First-principles data

Task: estimate the r2SCAN meta-GGA result for AgPdSe$_4$ in P2/c, #13.
Answer: unscreened free-electron (Drude) plasma energy 2.58 eV, minimum unscreened plasma energy over polarizations 2.28 eV, energy of the lowest-lying plasmon 18.38 eV, α$_s$ (opaque sample) 57 %, light transmittance τ$_v$ of a 10 nm layer 30 % and hyperbolic bandwidth 0.00 eV

Task: estimate the r2SCAN meta-GGA result for CaMg$_3$Au$_4$ in P4/mmm, #123.
Answer: unscreened free-electron (Drude) plasma energy 7.29 eV, minimum unscreened plasma energy over polarizations 7.23 eV, energy of the lowest-lying plasmon 10.26 eV, plasmonic figure of merit −ε′/ε″ at 633 nm 1.6, α$_s$ (opaque sample) 16 % and light transmittance τ$_v$ of a 10 nm layer 30 %

Task: estimate the r2SCAN meta-GGA result for Ti4CuGa5 in P4/m.
Answer: unscreened free-electron (Drude) plasma energy 3.07 eV, minimum unscreened plasma energy over polarizations 3.00 eV, energy of the lowest-lying plasmon 15.80 eV, α$_s$ (opaque sample) 45 %, light transmittance τ$_v$ of a 10 nm layer 24 % and hyperbolic bandwidth 0.00 eV

Q: What does r2SCAN meta-GGA give for La$_3$Cu$_2$In in P4/mmm, #123?
A: The unscreened free-electron (Drude) plasma energy is 4.14 eV, the energy of the lowest-lying plasmon is 11.26 eV, the plasmonic figure of merit −ε′/ε″ at 633 nm is 0.04, the α$_s$ (opaque sample) is 40 %, the light transmittance τ$_v$ of a 10 nm layer is 24 % and the hyperbolic bandwidth is 0.00 eV.

Task: estimate the r2SCAN meta-GGA result for Ba$_2$Pt$_6$SnGe in C2/m, #12.
Answer: unscreened free-electron (Drude) plasma energy 3.32 eV, minimum unscreened plasma energy over polarizations 2.80 eV, energy of the lowest-lying plasmon 11.46 eV, α$_s$ (opaque sample) 45 %, light transmittance τ$_v$ of a 10 nm layer 24 % and hyperbolic bandwidth 0.00 eV

Task: estimate the r2SCAN meta-GGA result for Ga in P$\bar{1}$, #2.
Answer: unscreened free-electron (Drude) plasma energy 10.81 eV, minimum unscreened plasma energy over polarizations 10.06 eV, energy of the lowest-lying plasmon 13.76 eV, plasmonic figure of merit −ε′/ε″ at 633 nm 1.0, α$_s$ (opaque sample) 14 % and light transmittance τ$_v$ of a 10 nm layer 7 %

Q: What does r2SCAN meta-GGA give for Hf$_2$Pt$_3$ in Cmcm, #63?
A: The unscreened free-electron (Drude) plasma energy is 4.29 eV, the minimum unscreened plasma energy over polarizations is 3.93 eV, the energy of the lowest-lying plasmon is 12.66 eV, the α$_s$ (opaque sample) is 51 %, the light transmittance τ$_v$ of a 10 nm layer is 40 % and the hyperbolic bandwidth is 0.00 eV.

Task: estimate the r2SCAN meta-GGA result for Sr$_2$Al$_7$Ge in P4mm, #99.
Answer: unscreened free-electron (Drude) plasma energy 4.58 eV, minimum unscreened plasma energy over polarizations 2.08 eV, energy of the lowest-lying plasmon 13.13 eV, α$_s$ (opaque sample) 40 %, light transmittance τ$_v$ of a 10 nm layer 15 % and hyperbolic bandwidth 0.12 eV

Task: estimate the r2SCAN meta-GGA result for Ba2Au6SnSb in C2/m.
Answer: unscreened free-electron (Drude) plasma energy 4.26 eV, minimum unscreened plasma energy over polarizations 2.90 eV, energy of the lowest-lying plasmon 9.43 eV, plasmonic figure of merit −ε′/ε″ at 633 nm 0.54, α$_s$ (opaque sample) 36 % and light transmittance τ$_v$ of a 10 nm layer 36 %

Task: estimate the r2SCAN meta-GGA result for Ta$_6$PtGa in Pm$\bar{3}$, #200.
Answer: unscreened free-electron (Drude) plasma energy 3.51 eV, energy of the lowest-lying plasmon 20.83 eV, plasmonic figure of merit −ε′/ε″ at 633 nm 0.08, α$_s$ (opaque sample) 37 %, light transmittance τ$_v$ of a 10 nm layer 14 % and mean imaginary part of the interband dielectric function from 800 to 2500 nm 45

Task: estimate the r2SCAN meta-GGA result for HfIrCuIn in F-43m.
Answer: unscreened free-electron (Drude) plasma energy 4.61 eV, energy of the lowest-lying plasmon 13.83 eV, α$_s$ (opaque sample) 50 %, light transmittance τ$_v$ of a 10 nm layer 37 % and mean imaginary part of the interband dielectric function from 800 to 2500 nm 13

Q: What does r2SCAN meta-GGA give for Ta$_5$W$_4$ in I4/mmm, #139?
A: The unscreened free-electron (Drude) plasma energy is 5.96 eV, the minimum unscreened plasma energy over polarizations is 5.40 eV, the α$_s$ (opaque sample) is 37 %, the light transmittance τ$_v$ of a 10 nm layer is 22 % and the mean imaginary part of the interband dielectric function from 800 to 2500 nm is 37.

Task: estimate the r2SCAN meta-GGA result for Tl2Pb7 in P-31m.
Answer: unscreened free-electron (Drude) plasma energy 7.46 eV, minimum unscreened plasma energy over polarizations 7.31 eV, energy of the lowest-lying plasmon 11.60 eV, plasmonic figure of merit −ε′/ε″ at 633 nm 0.54, α$_s$ (opaque sample) 23 % and light transmittance τ$_v$ of a 10 nm layer 15 %

Q: What does r2SCAN meta-GGA give for La$_3$RuAg$_2$ in P2/m, #10?
A: The unscreened free-electron (Drude) plasma energy is 3.64 eV, the minimum unscreened plasma energy over polarizations is 3.50 eV, the energy of the lowest-lying plasmon is 10.91 eV, the α$_s$ (opaque sample) is 42 %, the light transmittance τ$_v$ of a 10 nm layer is 22 % and the hyperbolic bandwidth is 0.00 eV.

Task: estimate the r2SCAN meta-GGA result for ScNi$_5$ in F$\bar{4}$3m, #216.
Answer: unscreened free-electron (Drude) plasma energy 3.19 eV, energy of the lowest-lying plasmon 9.37 eV, plasmonic figure of merit −ε′/ε″ at 633 nm 0.43, α$_s$ (opaque sample) 34 %, light transmittance τ$_v$ of a 10 nm layer 22 % and mean imaginary part of the interband dielectric function from 800 to 2500 nm 61

Q: What does r2SCAN meta-GGA give for Sc$_3$Mg$_2$Ni$_3$ in P6$_3$/mcm, #193?
A: The unscreened free-electron (Drude) plasma energy is 2.94 eV, the minimum unscreened plasma energy over polarizations is 2.78 eV, the energy of the lowest-lying plasmon is 12.63 eV, the plasmonic figure of merit −ε′/ε″ at 633 nm is 0.40, the α$_s$ (opaque sample) is 37 % and the light transmittance τ$_v$ of a 10 nm layer is 28 %.